First-principles data

According to TASK, V_Ga + H near the Al$_2$O$_3$/GaN(0001) interface (d = 0.8 Å into GaN, interface 1: Ga-polar GaN(0001)/Al$_2$O$_3$) (remark: one site in one model; one charge is only metastable; includes a wider rearrangement of the stack; a broken-symmetry spin state; the same calculation in HSE06 missed its lab check) has a transition level above valence band of GaN (+1/0) of -0.24 eV.

At the PBEsol level, the band of the antisymmetric C-H stretch of CH3 bonded to Si (6 modes per cell) at the reacting site before the step O-SiMe3* + SiH2(NEt2)2 → O-SiH2(NEt2)* + SiMe3(NEt2) (earlier: SiMe3(NMe2) binds at O-H and loses NMe2 as HNMe2) on SiO$_2$(101) (α-cristobalite, 4.9 single silanols/nm²) (A$_{cell}$ = 1.6 nm²) (remark: not checked against measurements; rough, from few k-points) shows an infrared intensity (per cell, summed over both in-plane directions) of 15 km/mol.

According to HSE06 ΔSCF on r2SCAN geometries, an In atom (neighbours O at 2.05, 2.22, 2.22, 2.23 and 2.60 Å; H at 1.88 Å; nearest metal In at 3.18 Å; 1.88 Å from the defect) at an O vacancy holding one H (charge +1; as H on metal; the missing O was bonded to 3 In and 1 Zn; nearest metals In at 2.1 Å, In at 2.2 Å, In at 2.5 Å, Zn at 2.7 Å and In at 3.6 Å) in non-crystalline In-Zn oxide of metal composition In:Zn = 2:1 (remark: not checked against measurements; a learned potential made the glass; includes a lasting rearrangement of the glass; without the cell's charged background, about 0.2 eV higher per unit of positive charge) has a core-level In 3d binding-energy shift (relative to its element's mean in the defect-free film) of 0.16 eV.

At the RPBE on r2SCAN geometries level, Nb impurity in Ti$_5$Si$_3$ (P6$_3$/mcm, No. 193) (chemical potentials bounded by the elemental phases or spontaneous vacancy formation, competing compounds not considered) (remark: not checked against measurements) shows an equilibrium activation energy of diffusion as an interstitial, from its most stable site (Ti-rich) of 3.46 eV and an equilibrium activation energy of diffusion as an interstitial, from its most stable site (Si-rich) of 4.66 eV.

At the RPBE level, grain boundary diffusion of Ga along the Σ5 (310)[001] symmetric tilt grain boundary in fcc Cu (remark: the same calculation in r2SCAN missed its lab check) shows a migration barrier of the pair of substitutional Ga and a vacancy on Cu sites (along [001]) of 0.56 eV, a migration barrier of the pair of substitutional Ga and a vacancy on Cu sites (along [1-30]) of 0.68 eV, a migration barrier of the Ga interstitial or interstitialcy (along [001]) of 0.40 eV and a migration barrier of the Ga interstitial or interstitialcy (along [1-30]) of 0.61 eV.

According to r2SCAN+rVV10, one V atom on a free-standing octahedral (1T) HfSe$_2$ monolayer missing one Se atom from its upper face (adsorbed from below) has a Bader charge of V of 0.63 e, a shortest V-Se distance of 2.37 Å and a shortest V-Hf distance of 2.88 Å.

At the rev-vdW-DF2 level, HCOO on Me-amd-precovered Ir(111) (2.5 Me-amd/nm²) (1.61 nm² cell, Me-amd: N,N'-dimethylacetamidinate) shows a net Bader charge on the adsorbate of -0.58 e, a work function change on adsorption of -0.08 eV and a highest harmonic wavenumber of the adsorbate of 2880 cm-1.

At the r2SCAN level, F on O's site in amorphous In-Ga-Zn oxide (In:Ga:Zn = 1:1:2) (at an O site originally bonded to Ga at 1.92 Å, Zn at 1.94 Å, Zn at 2.03 Å, In at 2.20 Å) (remark: a learned potential made the glass; not checked against measurements; one site in one model) shows a Fermi level, counted upwards from the conduction band minimum, at which the ion takes two electrons and parts into a neutral O vacancy and a distant ion (charge +1) of 0.67 eV.

According to RPBE on r2SCAN geometries, vacancy-mediated tantalum diffusion in MoN (Pnma, No. 62) (on the Mo site, paired with a V_Mo, axes b < c < a, rich limits from the pure elements or spontaneous vacancy formation, competing phases ignored) (remark: the same calculation in r2SCAN missed its lab check; the perfect host can distort, which makes this less sure; a lower path may be missing; diffusion in real samples may be far faster) has an activation energy of diffusion with equilibrium vacancies (Mo-rich) of 3.15 eV and an activation energy of diffusion with equilibrium vacancies (N-rich) of 2.71 eV.

At the RPBE//rev-vdW-DF2 level, the reaction CH3CH2OH* → CH2CH2OH* + H* on Mo(110) precovered with 2.7 CH2CHCH2 per nm² (1.12 nm² cell) shows a reverse activation barrier from the separately adsorbed products of 0.89 eV and an energy of the transition state less that on the clean surface, both relative to the gas of 0.40 eV.

At the ωB97M-V//ωB97X-D3(BJ) level, the gas-phase dissociative ionization e⁻ + VCl3(NHtBu) → VCl2(NHtBu)⁺ + Cl + 2 e⁻ (remark: not checked against measurements) shows a thermochemical threshold energy at 0 K of 11.26 eV.

At the TASK level, O vacancy near the amorphous HfO$_2$/amorphous Al$_2$O$_3$ interface (depth in a-Al$_2$O$_3$ = 5.0 Å, relative to interface 1) (remark: one site in one model; a metastable level in HSE06; the defect moves or rebonds away from this site; includes a wider rearrangement of the stack; an unsure charge correction; a lower structure may be missing; the same calculation in HSE06 missed its lab check) shows a transition level above valence band of amorphous HfO2 (+2/+1) of 4.28 eV.

At the PBE0-D3(BJ) on r2SCAN+rVV10 geometries level, the reaction Si-C + CH3OH → Si-OCH3 + H-C of one molecule with one Si-C bond in amorphous SiBCN with 8 at.% H (Si$_{28}$B$_{24}$N$_{54}$C$_8$H$_{10}$ model) (one bond selected for low E$_{TS}$, r = 1.93 Å, θ(Si–C–X) = 95°/112°/129°, nearest neighbors of attacked Si: 3 N and 1 C, of leaving C: 2 B and 2 Si) (remark: not checked against measurements; the glass is a bond-switching model; this glass's gap and easiest reactions may be those of defects) shows an energy of the molecule beside the bond before it reacts (relative to the free gas and the empty glass) of -0.36 eV.

According to r2SCAN, a Zn atom (bonded to 4 O at 1.93 to 2.04 Å) in a-InGaZnO (In:Ga:Zn = 1:3:6) (defect-free, melt-quenched sample 6) (remark: such values missed their lab check; a learned potential made the glass) has a quadrupole coupling C_Q of ⁶⁷Zn of 17.4 MHz and a field-gradient asymmetry η of 0.42.

According to LAK on r2SCAN geometries, an O atom (bonded to 1 In and 2 Ga; 2.44 Å from the defect) at an O vacancy (charge +2; the missing O was bonded to 1 In, 1 Ga and 1 Zn; nearest metals Zn at 1.8 Å, In at 2.3 Å, Ga at 2.5 Å, Ga at 3.5 Å and In at 4.0 Å) in a-InGaZnO$_4$ (low density, 5.24 g/cc) (remark: such values missed their lab check; a learned potential made the glass; includes a lasting rearrangement of the glass) has a quadrupole coupling C_Q of ¹⁷O of 5.88 MHz.

According to r2SCAN ΔSCF on r2SCAN+rVV10 geometries, a C atom (in C13H17HfO; bonded to H, 2 C and Hf; one of 6 alike) of reacted Hf(MeCp)2Me(OMe) (split into C13H17HfO (on Ru) and CH3 (on Ru)) on bare Ru(0001) (coverage 0.63 per nm²) (remark: not checked against measurements; other products may be lower) has an initial-state part of the C 1s shift (relative to C bonded to H, 2 C and Hf in gaseous Hf(MeCp)2Me(OMe), a weighted mean over 8 such atoms, after adding the adsorbate-free surface's work function) of 1.82 eV.

At the HSE06 ΔSCF on r2SCAN geometries level, a Ga atom (with a share of the trapped electrons; neighbours O at 1.91 and 1.93 Å; nearest metal Zn at 2.57 Å; 2.3 Å from the defect) at an O vacancy holding one H (charge -1; as H on metal; the missing O was bonded to 1 Ga and 3 Zn; nearest metals Zn at 1.8 Å, Zn at 1.9 Å, Ga at 2.3 Å, Zn at 2.4 Å and Zn at 3.3 Å) in non-crystalline Ga-Zn oxide of metal composition Ga:Zn = 1:2 (remark: not checked against measurements; a learned potential made the glass; metals trap two of the electrons, and in HSE06 such forms are almost never as stable as charge +1; includes a lasting rearrangement of the glass; without the cell's charged background, about 0.2 eV higher per unit of positive charge) shows a core-level Ga 2p binding-energy shift (relative to its element's mean in the defect-free film) of 0.09 eV.

According to RPBE//rev-vdW-DF2, SiH$_2$I$_2$* dissociation to SiHI$_2$* + H* over I-precovered (5.9 nm⁻²), Si-terminated C54-TiSi$_2$(111) (lateral cell area: 1.36 nm²) (remark: the surface itself rearranges; the layer rearranges into a higher form than its reference, and a lower one may exist; the layer has a lower arrangement that the search missed; only an estimate, as no saddle converged) has a reverse activation barrier from the separately adsorbed products of 0.99 eV.

At the r2SCAN ΔSCF on r2SCAN+rVV10 geometries level, a surface Co atom (bonded to 7 Si, and to I of the adsorbate; 0.6 Å below the adsorbate-free surface's top heavy atom) beside reacted TiI4 (split into I3Ti (on Co and Si) and I (on Co and Si)) on bare CoSi2(111), ending in a Si-Co-Si trilayer (coverage 0.91 per nm²) (remark: its lab check passed, but had no case like this; its calibration, in a metal, may not carry over; other products may be lower) shows a core-level Co 2p3/2 binding energy (from the Fermi level, calibrated to one measured line) of 778.35 eV.

According to r2SCAN, a Ga atom (neighbours O at 1.90, 1.91, 1.92, 1.94 and 2.16 Å; nearest metal Zn at 2.75 Å; 4.41 Å from the defect) at an O vacancy (charge +1; the missing O was bonded to 1 Ga and 3 Zn; nearest metals Ga at 1.7 Å, Zn at 2.0 Å, Zn at 2.6 Å, Zn at 2.8 Å and Ga at 3.2 Å) in non-crystalline Ga-Zn oxide of metal composition Ga:Zn = 1:5 (remark: not checked against measurements; a learned potential made the glass; this method's Ga and In couplings were 30 to 70% too small in two measured radicals; the isotropic part lacks core polarization; this form is never the stable one in HSE06) has an isotropic ⁶⁹Ga hyperfine coupling of 23.1 MHz, a principal ⁶⁹Ga hyperfine value (smallest in size) of 21.1 MHz, a principal ⁶⁹Ga hyperfine value (middle in size) of 21.3 MHz and a principal ⁶⁹Ga hyperfine value (largest in size) of 26.8 MHz.

According to r2SCAN+rVV10, the band of the bend of SiH bonded to two Ge and Si (mixed with the bend of SiH bonded to three Ge; 5 modes per cell) on H/Si$_{0.5}$Ge$_{0.5}$(100)-(2×1) with two H per dimer (one on each atom) (A$_{cell}$ = 1.2 nm²) (remark: not checked against measurements; one random arrangement of the alloy) has an infrared intensity (per cell, field normal to the surface) of 0.5 km/mol.

At the r2SCAN level, Sc$_{Ga}$-B$_{Ga}$ in GaN (charge +1, Cs symmetry, local vibrational mode: the highest of 8, mainly a stretch of N-B) shows a share of the mode's kinetic energy (on the defect's B) of 0.66, a share of the mode's kinetic energy (on an N 1.49 Å from the defect's B) of 0.27, a share of the mode's kinetic energy (on an N 1.53 Å from the defect's B, the higher in share of 2 such) of 0.02, a share of the mode's kinetic energy (on an N 1.53 Å from the defect's B, the lower in share of 2 such) of 0.02 and an angle of the motion from the c axis (for the defect's B) of 14 degrees.

At the RPBE on r2SCAN geometries level, vacancy-mediated hafnium diffusion in Pd$_2$Si (P$\bar{6}$2m, No. 189) (at a Pd lattice site with a paired Pd vacancy, rich limits bounded by the pure elements or by spontaneously forming vacancies, no competing compounds included) (remark: the same calculation in r2SCAN missed its lab check; the whole cell distorts, so it may depend on the cell's size; diffusion in real samples may be far faster) shows an activation energy of diffusion with equilibrium vacancies (Pd-rich) of 2.60 eV and an activation energy of diffusion with equilibrium vacancies (Si-rich) of 1.61 eV.

At the PBEsol level, a rock-salt SrO supercell with 2 of its 16 Sr atoms replaced by Mg (a single stress-free quasirandom cell with Cm symmetry, pseudocubic lattice constants a ≤ b ≤ c) (remark: the same calculation in PBEsol on the r2SCAN+rVV10 structure missed its lab check) shows an optical permittivity along a of 3.86, an optical permittivity along b of 3.85 and an optical permittivity along c of 3.85.

According to HSE06, the H$_{i}$ defect in ordered AlSb$_{0.125}$As$_{0.875}$ (F$\bar{4}$3m, No. 216) (chemically ordered alloy) (remark: a lower state may be missing) has a transition level above valence band (+1/-1) of 0.67 eV and a transition level below conduction band (+1/-1) of 0.99 eV.

According to rev-vdW-DF2 on r2SCAN+rVV10 geometries, the reaction Ge-Se + NH3 → Ge-NH2 + H-Se of one molecule with one Ge-Se bond in amorphous GeSe2 (at one 2.4 Å bond picked as typical, with the attacked Ge bonded to 4 Se, and the leaving Se to 2 Ge at an angle of 101° to the bond) (remark: not checked against measurements; a learned potential made the glass) has an energy of the molecule beside the bond before it reacts (relative to the free gas and the empty glass) of 0.31 eV.

According to HSE06-D3(BJ)//r2SCAN+rVV10, the reaction O-H* + HfCl4 → O-HfCl3* + HCl (first ligand exchange) on monoclinic HfO$_2$($\bar{1}$11) ALD starting surface with 2.3 terminal hydroxyls and 2.3 bridging hydroxyls (OH) per nm² (lateral cell area of 1.31 nm²) (remark: r2SCAN+rVV10 missed its lab check on barriers; other bonds change too) has an activation barrier (from the adsorbed state) of 1.09 eV.

According to r2SCAN ΔSCF on HSE06 geometries, a Si atom (bonded to 3 N at 1.70 to 1.74 Å and 1 Br at 2.20 Å; bonded to the added Br; 2.0 Å into the amorphous Si3N4 from the interface) at a Si dangling bond (backed by three N) with added Br (charge 0; 2.6 Å into the amorphous Si3N4 from the interface) in a stack of SiO$_2$ over Si$_3$N$_4$ (remark: atoms' shifts narrowly missed their lab check; one small model of the interface; the frozen core made Si's shifts 12% too large in test molecules) has a core-level Si 2p binding-energy shift (relative to the mean line inside the amorphous Si3N4 without the defect) of 0.47 eV.

According to r2SCAN, antiferrodistortive SrTiO$_3$ has a top of the phonon bands (130-site supercell, without LO-TO splitting) of 837 cm-1.

According to ωB97X-D3(BJ), the gas-phase oxidative addition PtCl2(CO)2 + GeH4 → PtH(GeH3)Cl2(CO)2 has a Hirshfeld charge on the Pt in the first reactant of 0.33 e, a Ge-H distance (reacting bond in the second reactant) of 1.53 Å, a Ge-H Mayer bond order (reacting bond in the second reactant) of 0.96 and a Hirshfeld charge on the Ge in the second reactant of 0.24 e.

At the HSE06 on r2SCAN geometries level, Ta-doped Zn$_2$SnO$_4$ (P$_{4122}$), 12.5% Ta_Sn, 1.5×10²¹ cm⁻³ (neutral dopants in a periodic supercell, undoped r2SCAN lattice parameters, without SOC) (remark: not checked against measurements) shows a shift of the valence band edge on doping (aligned at the host's cores) of -0.072 eV, a spectral weight kept by the valence band edge of 97 %, a share of the valence band edge on Ta of 0.1 %, a shift of the conduction band edge on doping (aligned at the host's cores) of -0.065 eV, a spectral weight kept by the conduction band edge of 97 % and a share of the conduction band edge on Ta of 0.9 %.

According to RPBE//rev-vdW-DF2, the reaction CH3OH* → CH3* + OH* on Rh(211) precovered with 1.7 (MeCp) per nm² (lateral cell area: 1.78 nm²) (remark: not checked against measurements; the layer has a lower arrangement that the search missed) has a reaction energy (each species adsorbed separately) of -1.08 eV.